Calculated properties

Formula, Symmetry, Theory, Result
Ca8Ga2Ge, #12, r2SCAN meta-GGA, C44 28.0 GPa; C55 10.2 GPa; C66 26.9 GPa; C15 -8.2 GPa; C25 1.1 GPa; C35 -2.6 GPa
V4CoRu5, P4/mmm, r2SCAN meta-GGA, ρλ figure of merit along the worst transport axis 22.6 ×10⁻¹⁶ Ω m²; spin polarization of the current -19 %
BaCaGeSe4, P21/m, HSE06 hybrid DFT, theoretical Eg 2.42 eV
Rb2PbF6, P-3m1, r2SCAN+SOC, valence-band spin-splitting energy 0.00 meV; linear spin-splitting coefficient for holes 0.00 eV Å; spin splitting ΔCB 0.00 meV; conduction-band spin-splitting coefficient α 0.00 eV Å
Ag8Al3, #12, r2SCAN meta-GGA, imaginary dielectric function ε2 (interband only) at 0.5 eV 53; imaginary dielectric function ε2 (interband only) at 0.75 eV 24; imaginary dielectric function ε2 (interband only) at 1 eV 14; imaginary dielectric function ε2 (interband only) at 1.25 eV 9.4; imaginary dielectric function ε2 (interband only) at 1.5 eV 9.0; imaginary dielectric function ε2 (interband only) at 2 eV 11
Ba2Au6InAl, #12, r2SCAN meta-GGA, average volume of barium atoms by Bader partitioning 28.7 Å3; average volume of gold atoms by Bader partitioning 29.1 Å3; average volume of indium atoms by Bader partitioning 20.9 Å3; average volume of aluminum atoms by Bader partitioning 6.8 Å3
Sr2In3Sn3, #47, r2SCAN meta-GGA, σ_abs/V for a small spherical nanoparticle in water at λ = 400–700 nm 12 μm²/μm³; σ_abs/V for a small spherical nanoparticle in water at λ = 700–1350 nm 2.5 μm²/μm³
Ba3Si2N2, #11, HSE06 hybrid DFT, theoretical Eg 0.00 eV
LaScNi2Si4, #38, r2SCAN meta-GGA, La 5d orbital occupancy per atom 2.5; normalized first moment of the occupied La 5d projected density of states about EF -3.00 eV; La 4f orbital occupancy per atom 0.2; normalized first moment of the occupied La 4f projected density of states about EF -2.00 eV; Sc 3d orbital occupancy per atom 1.9; normalized first moment of the occupied Sc 3d projected density of states about EF -2.11 eV
PbCd2NpO6, R3, r2SCAN meta-GGA, minimum neptunium–oxygen bond distance d_min 2.08 angstrom; minimum cadmium–oxygen bond distance d_min 2.23 angstrom; minimum lead–oxygen bond distance d_min 2.39 angstrom
ScRhZn11, #12, r2SCAN meta-GGA, average volume of scandium atoms by Bader partitioning 12.5 Å3; average volume of rhodium atoms by Bader partitioning 18.4 Å3; average volume of zinc atoms by Bader partitioning 14.6 Å3
Cs3Cr2SnCl9, #5, r2SCAN+U+rVV10, local magnetic moment on Cr 3.45 Bohr magnetons
Sr2PtIrO6, #12, r2SCAN meta-GGA, Pt 5d orbital occupancy per atom 8.2; occupied Pt 5d band centre relative to the VBM -2.82 eV; Ir 5d orbital occupancy per atom 6.2; occupied Ir 5d band centre relative to the VBM -5.08 eV; O 2p orbital occupancy per atom 5.0; occupied O 2p band centre relative to the VBM -3.79 eV
Mn6Ga2C, #123, r2SCAN meta-GGA, imaginary dielectric function ε2 (interband only) at 0.5 eV 34; imaginary dielectric function ε2 (interband only) at 0.75 eV 26; imaginary dielectric function ε2 (interband only) at 1 eV 23; imaginary dielectric function ε2 (interband only) at 1.25 eV 31; imaginary dielectric function ε2 (interband only) at 1.5 eV 23; imaginary dielectric function ε2 (interband only) at 2 eV 18
K3VO4, #121, r2SCAN meta-GGA, C11 53.2 GPa; C12 27.7 GPa; C13 33.6 GPa; C33 44.8 GPa; C44 11.3 GPa; C66 7.7 GPa
Ba2GeSi2, #12, r2SCAN meta-GGA, reflectivity (450 nm) 41 %; reflectivity (550 nm) 38 %; reflectivity (633 nm) 43 %; reflectivity (650 nm) 43 %